When antipolar orthorhombic (Pbca) Hf$_{0.5}$Zr$_{0.5}$O$_{2}$ doped with 6.25 cat.% Li, charge-compensated by oxygen vacancies on 4.69% of the O sites (stress-free, one quasi-random Hf15Zr15Li2O61 cell) is calculated with HSE06 on r²SCAN+rVV10 geometries (remark: not checked against measurements), the computed band gap (counting any defect levels) is 5.4 eV. We ran HSE06 on r²SCAN+rVV10 geometries on La,V-codoped polar orthorhombic HfO$_{2}$ (Pca2₁) with 6.25% La and 6.25% V on the cation sites (stress-free, one quasi-random Hf28La2V2O64 cell, lowest unconstrained path found for polarization reversal in 32 formula units) and found that its computed band gap (at the transition state) is 3.6 eV. When GaInS$_{3}$ monolayer, α-In$_{2}$Se$_{3}$ structure, sulfur-gallium-sulfur-indium-sulfur from the bottom (relaxed from a polar start, fourfold metal below and sixfold above) is calculated with DFT-r2SCAN (remark: not checked against measurements), the computed band gap is 1.4 eV. When Si,Sn-codoped polar orthorhombic HfO$_{2}$ (Pca2₁) with 3.12% Si and 3.12% Sn on the cation sites (stress-free, one quasi-random Hf30SiSnO64 cell, uniform polarization reversal with oxygen crossing the cation planes, through Pbcm) is calculated with HSE06 on r²SCAN+rVV10 geometries, the computed band gap (at the transition state) is 5.4 eV. When zinc blende AlN co-doped with 4.17% Sr and 4.17% Hf on the cation sites (stress-free, one quasi-random Al44Sr2Hf2N48 cell) is calculated with HSE06 on r²SCAN+rVV10 geometries (remark: this method missed its lab check), the computed band gap (counting any defect levels) is 3.0 eV. When Sn-alloyed polar Pca2₁ ZrO$_{2}$ with Sn on 6.25% of cation sites ((111) film at +2% biaxial strain, one quasi-random Zr30Sn2O64 cell) is calculated with HSE06 on r²SCAN+rVV10 geometries (remark: not checked against measurements), the computed band gap (counting any defect levels) is 5.3 eV. We ran r²SCAN+rVV10 on (Zn, Hf) co-doped layered hexagonal AlN with 16.7% Zn and 16.7% Hf on the cation sites, layers held flat (clamped to the wurtzite phase's (0001) plane at +2% biaxial strain, one quasi-random Al32Zn8Hf8N48 cell) (remark: the same calculation in HSE06 missed its lab check) and found that its computed band gap (counting any defect levels) is 1.1 eV. We ran HSE06 on r²SCAN+rVV10 geometries on wurtzite AlN with Ga on 12.5% of the cation sites and La on 12.5% of the cation sites (stress-free, one quasi-random Al36Ga6La6N48 cell, lowest unconstrained path found for polarization reversal in 48 formula units) and found that its computed band gap (at the transition state) is 3.3 eV. We ran DFT-PBEsol on rs-AlN with 16.7 cation% Be and 16.7 cation% Si (stress-free, one quasi-random Al32Be8Si8N48 cell) (remark: the same calculation in HSE06 missed its lab check) and found that its computed band gap (counting any defect levels) is 3.8 eV. We ran HSE06 on r²SCAN+rVV10 geometries on AlN (wurtzite), Mg content 6.25% and W content 2.08% of cation sites (stress-free, one quasi-random Al44Mg3WN48 cell, lowest unconstrained path found for polarization reversal in 48 formula units) and found that its computed band gap (at the transition state) is 2.9 eV. When antipolar orthorhombic (Pbca) ZrO$_{2}$ doped with 6.25 cat.% Mg, charge-compensated by oxygen vacancies on 3.12% of the O sites (clamped to the polar phase's (111) plane at -2% biaxial strain, in its own lowest orientation, one quasi-random Zr30Mg2O62 cell) is calculated with HSE06 on r²SCAN+rVV10 geometries (remark: not checked against measurements), the computed band gap (counting any defect levels) is 5.3 eV. When 6.25 cat% Y-doped t-HfO$_{2}$ (P42/nmc) with charge-compensating vacancies on 1.56% of the oxygen sites and dopants filling, one after another, neighboring cation layers normal to the polar-phase b axis (stress-free, Hf30Y2O63 cell) is calculated with DFT-HSE06 (remark: not checked against measurements; the tetragonal cell is distorted, and is tetragonal only on average), the computed band gap (counting any defect levels) is 5.9 eV. We ran r²SCAN+rVV10 on (Sb, Li) co-doped rutile TiO$_{2}$ with 3 Sb and 1 Li on Ti sites in 16 formula units (lowest arrangement found, stress-free, space group C2) (remark: not checked against measurements; the rutile cell can't hold a distortion that may lower it) and found that its computed band gap is 2.3 eV. We ran r²SCAN+rVV10 on perovskite (CaTiO$_{3}$)_8 containing 3 Ca-site Nd and 3 Ti-site Al (one quasi-random cell, stress-free, space group P1) (remark: not checked against measurements; 4f levels left out) and found that its computed band gap is 2.6 eV. When polar orthorhombic Hf$_{0.5}$Zr$_{0.5}$O$_{2}$ (space group 29) with cation-site Sr at 3.12% and compensating O vacancies on 1.56% of the O sublattice ((001) film at +1% biaxial strain, one quasi-random Zr16Hf15SrO63 cell, uniform polarization reversal with the polar and spacer layers swapping roles) is calculated with HSE06 on r²SCAN+rVV10 geometries, the computed band gap (at the transition state) is 5.1 eV. When zinc blende ZnO co-doped with 16.7% Na and 16.7% B on the cation sites (stress-free, one quasi-random Zn32Na8B8O48 cell) is calculated with DFT (LDA) (remark: the same calculation in HSE06 missed its lab check), the computed band gap (counting any defect levels) is 1.0 eV. We ran rev-vdW-DF2 with spin-orbit coupling on SnSSe(S-Sn-Se)/PtSe$_{2}$ in AbC BcA stacking, SnSSe on top and its atoms listed from the bottom (sites lettered from the bottom, anions in capitals, strained to a common lattice) (remark: not checked against measurements) and found that its computed band gap is 0.2 eV. When wurtzite-type AlN with yttrium on 8.33% of the cation sites, filling adjoining basal planes sequentially (stress-free, Al44Y4N48 cell) is calculated with HSE06 on r²SCAN+rVV10 geometries (remark: this method missed its lab check), the computed band gap (counting any defect levels) is 4.6 eV. When polar orthorhombic Hf$_{0.25}$Zr$_{0.75}$O$_{2}$ (space group 29) with cation-site La at 6.25% and compensating O vacancies on 1.56% of the O sublattice (stress-free, one quasi-random Zr23Hf7La2O63 cell) is calculated with HSE06 on r²SCAN+rVV10 geometries (remark: not checked against measurements), the computed band gap (counting any defect levels) is 5.0 eV. When polar orthorhombic HfO$_{2}$ (space group 29) with cation-site Y at 12.5% and compensating O vacancies on 3.12% of the O sublattice ((001) film at +2% biaxial strain, one quasi-random Hf28Y4O62 cell, lowest unconstrained path found for polarization reversal in 32 formula units) is calculated with HSE06 on r²SCAN+rVV10 geometries, the computed band gap (at the transition state) is 5.3 eV. When polar orthorhombic HfO$_{2}$ (space group 29) with cation-site Sc at 6.25% and compensating O vacancies on 1.56% of the O sublattice ((001) film at -2% biaxial strain, one quasi-random Hf30Sc2O63 cell, uniform polarization reversal with the polar and spacer layers swapping roles) is calculated with HSE06 on r²SCAN+rVV10 geometries, the computed band gap (at the transition state) is 5.7 eV. When w-Al$_{0.75}$Sc$_{0.25}$N with 6.25% Hf and 2.08% compensating vacancies on the cation sublattice ((0001) film at 0% biaxial strain, one quasi-random Al32Sc12Hf3N48 cell, lowest unconstrained path found for polarization reversal in 48 formula units) is calculated with HSE06 on r²SCAN+rVV10 geometries, the computed band gap (at the transition state) is 3.7 eV. We ran DFT-HSE06 on Ba,Nb-codoped polar orthorhombic HfO$_{2}$ (Pca2₁) with 6.25% Ba and 12.5% Nb on the cation sites (stress-free, one quasi-random Hf26Nb4Ba2O64 cell) (remark: not checked against measurements) and found that its computed band gap (counting any defect levels) is 4.0 eV. When zinc blende GaN co-doped with 16.7% Li and 16.7% Ta on the cation sites (stress-free, one quasi-random Ga32Li8Ta8N48 cell) is calculated with HSE06 on r²SCAN+rVV10 geometries (remark: this method missed its lab check), the computed band gap (counting any defect levels) is 1.9 eV.